Computed values

low-density amorphous InGaZnO$_{4}$ (5.53 g/cm³), Ga atom (bonded to 4 O at 1.82 to 1.87 Å) (the 3rd highest in coupling of 3 such), quenched structure 1, no defects
functional: LAK on r²SCAN geometries
remark: such values missed their lab check; a learned potential made the glass
⁷¹Ga NMR quadrupolar coupling parameter C_Q: 12.7 MHz